Computed values

| Crystal | Case | Functional | Remark | Result |
|---|---|---|---|---|
| amorphous Ga-Zn oxide (Ga:Zn = 1:2) | nearest metal to an H on metal at an O vacancy holding one H (charge +1) | HSE06 ΔSCF on r2SCAN geometries | not checked against measurements; a learned potential made the glass; some sites include a lasting rearrangement of the glass | intersite spread in the chemical shift of the Ga 2p photoelectron binding energy (1σ, restricted to the 4 sites where that atom is Ga) 0.12 eV |
| a-InGaZnO₄ (low density, 5.24 g/cc) | metal atom (of those within 4 Å) whose 1s level changes most at interstitial H (charge +1) | HSE06 ΔSCF on r2SCAN geometries | not checked against measurements; a learned potential made the glass; some sites aren't minima in HSE06 | intersite spread in the chemical shift of the Ga 2p photoelectron binding energy (1σ, restricted to the 11 sites where that atom is Ga) 0.24 eV |